| crystal | space group | functional | a-axis length [Å] | b-axis length [Å] | c-axis length [Å] | β angle [degrees] |
|---|---|---|---|---|---|---|
| K₃Mo₁₀O₃₀ | C2/m | PBE0 | 18.896 | 7.496 | 10.179 | 119.96 |